| crystal | case | functional | remark | result |
|---|---|---|---|---|
| α-cristobalite SiO2(101) with 4.9 single silanols per nm² | reaction O-InEt2* + H2O → O-InEt(OH)* + C2H6 (co-reactant's ligand exchange; following O-H* + InEt3 → O-InEt2* + C2H6; the grafted In is bonded to one O and one OH of the surface), 1.63 nm² cell | r2SCAN+rVV10 | - | E_HOMO − E_vac of the slab after the reaction step with any gaseous product removed -7.04 eV; E_LUMO − E_vac of the slab after reaction, with any gaseous byproduct removed -2.17 eV; change in outward dipole moment per cell from the pre-reaction to the post-reaction surface (any gaseous product removed) 0.01 e Å |
| bare α-Al2O3(0001) | reaction SiH(NMe2)3 → SiH(NMe2)2* + NMe2* (dissociative adsorption), 1.37 nm² cell | r2SCAN+rVV10 | - | highest occupied level of the slab relative to the vacuum level before the reaction -6.70 eV; E_LUMO of the slab vs. vacuum (before the step) -1.34 eV; Δμ⊥ per cell (TS minus unreacted surface, positive toward vacuum) 0.63 e Å |
| hydrogen-terminated Si(001)-2×1 surface | reaction GaCH3(g) + H* → GaH(CH3)* (insertion in a surface bond) at a surface Ge atom next to Ge, 2.36 nm² cell | r2SCAN+rVV10 | its k-points omit Γ, so the gap may be too wide | highest occupied level of the slab relative to the vacuum level before the reaction -5.38 eV; E_LUMO of the slab vs. vacuum (before the step) -3.39 eV |
| F/NH-terminated a-Si3N4 (4.3 F/nm², 4.3 NH/nm²) | etch step F2(g) → F (on a further H) + F (on a further N), with the surface's N-H parted, which frees HF (the first reaction of F2 near the Si-N back bond of (*N)3SiF), near the site: one N that starts bonded to Si at 1.74, Si at 1.77 and Si at 1.79 Å, 1.16 nm² cell | r2SCAN+rVV10 | one patch of a glass that a learned potential made; one site of one small amorphous model; the surface is metastable, as it has a lower form | highest occupied level of the slab relative to the vacuum level before reaction -6.24 eV; energy of the lowest unoccupied state of the initial slab, referenced to vacuum -2.20 eV |
| germanium (100) surface in the 2×1 reconstruction with one bromine atom at each end of every dimer | etch step (*Ge)GeBr3 + HBr(g) → *GeH + GeBr4(g) (HBr breaking the last Ge-Ge back bond; once the site has reacted with 2 Br2), 1.28 nm² cell | r2SCAN+rVV10 | includes the strain of a crowded layer; its k-points omit Γ, so the gap may be too wide; may include the relief of strain in an etched pit; other bonds change too | E_HOMO − E_vac of the slab (after the step, any gaseous product desorbed) -6.10 eV; E_LUMO of the reacted slab (E_vac = 0, any gas product removed) -4.71 eV |
| Si(110), with one H on each top Si atom | etch step (*Si)(*SiH)2SiH + Br2(g) → (*Si)(*SiH)2SiBr + HBr(g) (Br2 replacing H), 1.25 nm² cell | r2SCAN+rVV10 | its k-points omit Γ, so the gap may be too wide | highest occupied level of the slab relative to the vacuum level before reaction -5.31 eV; energy of the lowest unoccupied state of the initial slab, referenced to vacuum -3.23 eV; E_HOMO − E_vac of the slab (after the step, any gaseous product desorbed) -5.47 eV; E_LUMO of the reacted slab (E_vac = 0, any gas product removed) -3.39 eV |
| bare monoclinic HfO2(-111) | reaction AlMe2(OiPr) → AlMe(OiPr)* + Me* (dissociative adsorption), 1.31 nm² cell | r2SCAN+rVV10 | - | highest occupied level of the slab relative to the vacuum level before the reaction -6.86 eV; E_LUMO of the slab vs. vacuum (before the step) -2.34 eV; Δμ⊥ per cell (TS minus unreacted surface, positive toward vacuum) 0.15 e Å |
| OH/H-terminated AlN(10-10) (one OH per surface Al, one H per surface N) | etch step *Al + *NH + HCl(g) + H2O(g) → *Al-Cl + *NH-H + H2O(g) (HCl splitting its H-Cl bond over Al and NH, with H2O as the proton's relay), 0.93 nm² cell | r2SCAN+rVV10 | the surface is metastable, as it has a lower form | highest occupied level of the slab relative to the vacuum level before reaction -6.95 eV; energy of the lowest unoccupied state of the initial slab, referenced to vacuum -1.85 eV; E_HOMO − E_vac of the slab (after the step, any gaseous product desorbed) -7.04 eV; E_LUMO of the reacted slab (E_vac = 0, any gas product removed) -2.24 eV |